SiH2(CH3)2 adsorbed on Cu(111); detailed balance with unit sticking on r2SCAN+rVV10//rev-vdW-DF2 (remark: the same calculation in rev-vdW-DF2 missed its lab check on binding energies); log10 of the desorption rate constant in s⁻¹ (200 °C): 7.1; log10 of the desorption rate constant in s⁻¹ (300 °C): 8.6; log10 of the desorption rate constant in s⁻¹ (400 °C): 9.6
CHOH adsorbed on Ir(111) precovered with 7.8 CH per nm², 1.03 nm² cell; rev-vdW-DF2; net Bader charge on the adsorbate: 0.08 e; work function change on adsorption: -0.05 eV; highest harmonic wavenumber of the adsorbate: 3014 cm-1
parallel bilayer of MoS2 with its upper layer shifted 5/12 of the cell's long diagonal from AbA AbA stacking, under a vertical pressure of 4 GPa, sites lettered from the bottom, anions in capitals, AbA BcB is at 1/3; r2SCAN+rVV10 (remark: not checked against measurements); energy (enthalpy) relative to AbA BcB stacking: 20.05 meV per unit cell; interlayer spacing between the facing atomic planes: 2.825 Å; electrostatic potential step (vacuum above minus below): -69.2 mV
Ge-Si bond oxidation by H₂O₂ + HCl in water (SiGe, cluster model Ge(SiH₃)(OH)₂-SiH₃), 3 extra explicit H2O, preassociated etchant at 1 mol/L, multistep oxidation; ωB97M-V/C-PCM//B3LYP-D4 (remark: this method missed its lab check); Gibbs energy of the reactant complex relative to the separated reactants (25 °C): -3.4 kJ/mol; Gibbs energy of the first transition state relative to the separated reactants (Si-O forms, Ge-Si breaks and 2 H transfers, 25 °C): 75.7 kJ/mol; Gibbs energy of the intermediate relative to the separated reactants (with the bond broken and nothing in its place, 25 °C): -13.4 kJ/mol; Gibbs energy of the second transition state relative to the separated reactants (Ge-O forms, O-O breaks and 2 H transfers, 25 °C): 48.8 kJ/mol; Gibbs energy of the product complex relative to the separated reactants (25 °C): -449.5 kJ/mol
wet-etch step in which HF and H₃O⁺ in water jointly break the Mo-O bond of the MoO₃ cluster model MoO₂(OH)-OMoO₂OH, 1 M pre-complexed etchant, +3 explicit H2O, new metal-ligand bond forms first; B3LYP-D4/C-PCM (remark: this method missed its lab check; rough, as its top isn't a saddle; B3LYP-D4 and ωB97M-V disagree, so the saddle may be misplaced; the metal has fewer neighbors than in many solids, so may react far more easily than its film; the metal may hold too few waters; ωB97M-V's barriers on metals are below measured ones; forms with a further bridge, which can be much lower, were left out); Gibbs energy rise at 25 °C (between the two points that set ωB97M-V's barrier): 1.8 kJ/mol
bare (110)-oriented tungsten surface, ordered monolayer of the thiol C12H10S (R-SH → RS* + ½ H2, R = biphenyl-4-yl); r2SCAN+rVV10 on rev-vdW-DF2 geometries (remark: this kind of calculation missed its lab check); packing density with the lowest energy per molecule (out of 3.54, 4.04 and 4.72): 3.54 molecules/nm²
surface-bound CHCHCH on silicon-terminated NiSi₂(111); rev-vdW-DF2; net Bader charge on the adsorbate: -1.48 e; work function change on adsorption (one adsorbate per 1.15 nm²): -0.26 eV; highest harmonic wavenumber of the adsorbate: 3060 cm-1
Na–Nb pair (neutral atoms, isolated), unrestricted formalism, lowest electronic state obtained; scalar-relativistic r2SCAN; expectation value of S² (0.2 Å apart): 2.00; expectation value of S² (0.25 Å apart): 2.01; expectation value of S² (0.3 Å apart): 2.00; expectation value of S² (0.35 Å apart): 2.01; expectation value of S² (0.4 Å apart): 2.01; expectation value of S² (0.45 Å apart): 2.01
the gas-phase ion-pair formation e⁻ + SiH3(CH2Ph) → SiH3⁻ + CH2Ph⁺ + e⁻; PBE0-D3(BJ)//ωB97X-D3(BJ) (remark: not checked against measurements); thermochemical threshold energy at 0 K: 9.00 eV
reaction GeH₃(NH₂)(g) → GeH₃(g) + NH₂(g); ωB97M-V//ωB97X-D3(BJ) (remark: not checked against measurements); bond dissociation energy at 0 K: 3.52 eV
4-atom rhodium nucleus on the clean TiN(100) surface, unreacted on the surface; RPBE (remark: the same calculation in r2SCAN+rVV10 missed its lab check); energy of the heaped or upright form less the flat-lying form: -0.33 eV
O_i in low-density a-InGaZnO₄ (ρ = 5.24 g/cm³), peroxide site, bond lengths at q = 0: O(1)–Ga 1.93 Å, O(1)–In 2.28 Å, O(2)–Zn 1.96 Å, O(2)–In 2.22 Å; HISS (remark: a learned potential made the glass; not checked against measurements, and a related check on crystals missed; a single hole may be bound too weakly; one site in one model; a lower form of another sort isn't counted); effective correlation energy U: -0.57 eV